Compound  Case  Functional  Remark  Smallest eigenvalue of the static dielectric tensor  Intermediate principal static dielectric constant  ε_static (largest eigenvalue)
Ruddlesden-Popper Sr3Ti2O7 with 1 K for Sr and 1 Ta for Ti in 2 formula units  lowest arrangement found, stress-free, space group Amm2, the ideal Ruddlesden-Popper cell's axes a ≤ b, single domain at 0 K and fixed strain  r2SCAN+rVV10 with PBEsol's Born charges and ε∞  this method missed its lab check; the cell is polar, so this may be a frozen ferroelectric's response  21.0  120  128
Ruddlesden-Popper phase Sr4Ti3O10  (001) film at -0.5% biaxial strain, space group Cmce, the ideal Ruddlesden-Popper cell's axes a ≤ b, single domain at 0 K and fixed strain  r2SCAN+rVV10 with PBEsol's Born charges and ε∞  this method missed its lab check  40.0  157  161
rutile TiO2 supercell (8 formula units) with 2 V substituting for Ti and 2 N for O  lowest arrangement found, stress-free, space group P1, the ideal rutile cell's axes a ≤ b, single domain at 0 K and fixed strain  PBEsol  the same calculation in r2SCAN+rVV10 missed its lab check; the cell is polar, so this may be a frozen ferroelectric's response; undoped rutile TiO2 comes out much too soft  67.3  74.2  85.6
Ti-site-substituted SrTiO3 in the perovskite structure (1 Hf per 4 f.u.)  (001) film at 0% biaxial strain, space group P1, pseudocubic axes a ≤ b, single domain at 0 K and fixed strain  LDA  the same calculation in r2SCAN+rVV10 missed its lab check; for one orientation of the dopants; the cell is polar, so this may be a frozen ferroelectric's response; its symmetry isn't settled; omits the quantum motion that keeps real SrTiO3 non-polar  61.7  117  167
rutile TiO2 with 1 Zr for Ti in 8 formula units  (101) film clamped to the lattice of IrO2, space group P-1, the ideal rutile cell's axes, single domain at 0 K and fixed strain  PBEsol  the same calculation in r2SCAN+rVV10 missed its lab check; a very soft mode makes the permittivity uncertain normal to the film; for one orientation of the dopants; undoped rutile TiO2 comes out much too soft  118  146  451
rock-salt MgO with 4 Be for Mg in 16 formula units  one quasi-random cell, (111) film clamped to the lattice of TiN, space group P1, pseudocubic axes a ≤ b ≤ c, single domain at 0 K and fixed strain  LDA  the same calculation in r2SCAN+rVV10 missed its lab check; for one orientation of the dopants; r2SCAN+rVV10 misses the rise in permittivity seen in real (Be,Mg)O films  9.02  9.34  11.6
(111)-stacked superlattice of perovskite-structured SrTiO3 and LaScO3  1 and 1 cation planes in turn, stress-free, space group Pc, pseudocubic axes a ≤ b ≤ c, single domain at 0 K and fixed strain  PBEsol  the same calculation in r2SCAN+rVV10 missed its lab check; the cell is polar, so this may be a frozen ferroelectric's response; omits the quantum motion that keeps real SrTiO3 non-polar  41.3  45.4  45.6
perovskite SrTiO3 with 4 La for Sr and 4 Ga for Ti in 8 formula units  one quasi-random cell, stress-free, space group P1, pseudocubic axes a ≤ b ≤ c, single domain at 0 K and fixed strain  r2SCAN+rVV10 with PBEsol's Born charges and ε∞  this method missed its lab check; the cell is polar, so this may be a frozen ferroelectric's response; omits the quantum motion that keeps real SrTiO3 non-polar  47.9  58.4  67.1
perovskite SrTiO3 with 1 Ce for Ti in 8 formula units  stress-free, space group R3, pseudocubic axes a ≤ b ≤ c, single domain at 0 K and fixed strain  PBEsol  the same calculation in r2SCAN+rVV10 missed its lab check; the cell is polar, so this may be a frozen ferroelectric's response; omits the quantum motion that keeps real SrTiO3 non-polar  40.7  53.2  53.2
Ruddlesden-Popper phase Sr3Hf2O7  (001) film at 0% biaxial strain, space group Cmc21, the ideal Ruddlesden-Popper cell's axes a ≤ b, single domain at 0 K and fixed strain  r2SCAN+rVV10 with PBEsol's Born charges and ε∞  not checked against measurements  16.7  22.7  31.9
rutile modification of TiO2  (111) film strained 50% of the way to the lattice of RhO2, space group Imma, the ideal rutile cell's axes a ≤ b, single domain at 0 K and fixed strain  PBEsol  the same calculation in r2SCAN+rVV10 missed its lab check; undoped rutile TiO2 comes out much too soft  138  213  540
TiO2:Gd,Ta (rutile, 1 Gd_Ti + 1 Ta_Ti in 8 f.u.)  lowest arrangement found, stress-free, space group P1, the ideal rutile cell's axes a ≤ b, single domain at 0 K and fixed strain  LDA  the same calculation in r2SCAN+rVV10 missed its lab check; the cell is polar, so this may be a frozen ferroelectric's response; undoped rutile TiO2 comes out much too soft  75.6  97.2  115
TiO2:Al,Ta (rutile, 1 Al_Ti + 1 Ta_Ti in 8 f.u.)  lowest arrangement found, (101) film clamped to the lattice of SnO2, space group P1, the ideal rutile cell's axes, single domain at 0 K and fixed strain  LDA  the same calculation in r2SCAN+rVV10 missed its lab check; for one orientation of the dopants; undoped rutile TiO2 comes out much too soft  70.2  127  142
Ruddlesden-Popper phase Sr5Ti4O13  (001) film at -0.5% biaxial strain, space group Ccce, the ideal Ruddlesden-Popper cell's axes a ≤ b, single domain at 0 K and fixed strain  PBEsol  the same calculation in r2SCAN+rVV10 missed its lab check  55.8  400  482
TiO2 in the rutile structure with La on 2 of the Ti sites and H on 2 of the interstitial sites in 8 formula units  lowest arrangement found, stress-free, space group P-1, the ideal rutile cell's axes a ≤ b, single domain at 0 K and fixed strain  LDA  the same calculation in r2SCAN+rVV10 missed its lab check; the rutile cell is probably only metastable; the rutile cell is partly reconstructed; functionals disagree over twofold along one direction; functionals disagree on whether it's polar; undoped rutile TiO2 comes out much too soft  15.9  54.1  72.4
TiO2:Sc (rutile, 2 Sc_Ti + 1 V_O in 8 f.u.)  lowest arrangement found, (110) film at +2% biaxial strain, space group Cm, the ideal rutile cell's axes a ≤ b, single domain at 0 K and fixed strain  PBEsol  the same calculation in r2SCAN+rVV10 missed its lab check; functionals disagree on whether it's polar; for one orientation of the dopants; the cell is polar, so this may be a frozen ferroelectric's response; undoped rutile TiO2 comes out much too soft  23.8  60.5  230